DFT results

crystal  symmetry  system  functional  remark  result
HfO2 (hafnium oxide)  Pca21  carbon–silicon defect pair (C_O–Si_Hf), charge +1, spin 1/2, on the O site with 4 Hf at a mean 2.18 Å, about C1 symmetry, nucleus: O with 3 Hf at 2.07 to 2.13 Å, 2.67 Å from the atom with the most spin  r2SCAN on HSE06 geometries  the electron may be partly the host's own  e²qQ/h for ¹⁷O 1.68 MHz; net unpaired spin inside the atomic Voronoi polyhedron 0.034 electrons
α-quartz SiO2  P3221  C on O's site next to a vacancy of O, net spin 2 μB at charge 0 and 1 μB at charge -1  HISS  the spin is unsure; such values missed their lab check  lattice relaxation energy in charge state 0, starting from the relaxed structure of charge state -1 1.23 eV; Huang–Rhys factor in charge state 0, starting from the geometry of charge state -1 19; energy of the effective phonon mode at charge 0, 1D configuration coordinate for the 0/-1 transition 55 meV; lattice relaxation energy in charge state -1, starting from the relaxed structure of charge state 0 1.24 eV; Huang–Rhys factor in charge state -1, starting from the geometry of charge state 0 18; energy of the effective phonon mode at charge -1, 1D configuration coordinate for the 0/-1 transition 58 meV
a-Al2O3 functionalized with OH at 7.2 groups/nm²  -  N atom (bonded to 2 C and Zr, and to Al of the surface) of intact adsorbed Zr(NMe2)4, at a coverage of 0.45/nm²  HSE06 ΔSCF on r2SCAN+rVV10 geometries  its lab check passed, but had no case like this; one small patch, and a learned potential made the glass; the surface is metastable, as it has a lower form; at best metastable, as a reacted form is lower  binding energy E_b of the nitrogen 1s level with respect to the vacuum level of the surface without adsorbates (calibrated to one measured line) 403.42 eV
reaction H2O2* → 2 OH* on Ir(111) precovered with 2.5 Me-amd per nm²  -  1.61 nm² cell, Me-amd: N,N'-dimethylacetamidinate  harmonic transition-state theory on rev-vdW-DF2  this method missed its lab check on clean surfaces' barriers; any barrier to entering the layer is left out  log₁₀ of the reaction probability per gas-surface collision at 300 °C, without blocking by the layer 0.0
substitutional Rh at a site 3.1 Å below the W(100) surface  -  -  rev-vdW-DF2  this method missed its lab check on pure metals  formation energy of substitutional Rh on the W site (referenced to the elemental solids) 0.95 eV; energy change on moving the impurity to this site from an equivalent site 4.6 Å below the surface 0.27 eV
adsorbate-free Rh(111)  -  band of the C-C stretch of CH bonded to two C and Rh (mixed with the bend of CH bonded to two C and Rh; the higher in wavenumber of 2 such; 2 modes per cell) at the reacting site before the step C5H5* + H* → CpH (earlier: CpH dissociates at a bond to H), 1.0 nm² per periodic cell  r2SCAN+rVV10  -  mean bond length ⟨r⟩ of the stretching bonds 1.458 angstrom; longitudinal Cartesian force constant between the bonded atoms 22.9 eV/Å²; participation of the named motion in the band 58 %